Calculated properties

- Co$_2$AlSi$_2$(11$\bar{2}$0)/Ca$_3$AsN(100) Schottky contact: r2SCAN+rVV10 with HSE06 band edges (remark: this method failed a lab check: a barrier's change between two metals on one substrate) electron barrier 1.10 eV, hole barrier 0.527 eV
- BaI$_2$(100)/SrSb$_2$O$_6$(10$\bar{1}$2) heterostructure: r2SCAN+rVV10 with HSE06 band edges valence offset (film less substrate) 3.63 eV, conduction offset (film less substrate) 2.67 eV